First-principles data

transition-state theory on RPBE with PBEsol's prefactor run on isolated Ta adatom on Ti(0001) (remark: the same calculation in r2SCAN+rVV10 missed its lab check on barriers; only a scale, as the barrier is under 3 kT) finished: site-to-site jump frequency per path along the easiest direction at 25 °C = 1.7e+11 s⁻¹, site-to-site jump frequency per path along the easiest direction at 100 °C = 2.6e+11 s⁻¹, site-to-site jump frequency per path along the easiest direction at 250 °C = 4.1e+11 s⁻¹, site-to-site jump frequency per path along the easiest direction at 400 °C = 5.3e+11 s⁻¹
LAK + Boltzmann transport run on I4/mmm Pt2Si(112) with a flat, clean surface, cell cross-section parallel to the surface: 137 Å² (remark: the same calculation in r2SCAN missed its lab check on pure metals) finished: fraction of drift momentum lost in surface scattering, 1 - p (0 if specular) = 0.801, (ρ_film − ρ_0)·t/2 for a thick film with two identical surfaces, averaged over current directions = 23.99 μΩ cm nm, thickness-normalized surface resistivity contribution, Δρ·t per surface, thick film, [111̄] current direction = 20.51 μΩ cm nm, thickness-normalized surface resistivity contribution, Δρ·t per surface, thick film, [11̄0] current direction = 27.45 μΩ cm nm, diffuse scattering fraction 1 - p before relaxation (0 for specular scattering) = 0.801, thickness-normalized surface resistivity contribution, Δρ·t per surface, thick film, hypothetical perfectly diffuse surface = 29.96 μΩ cm nm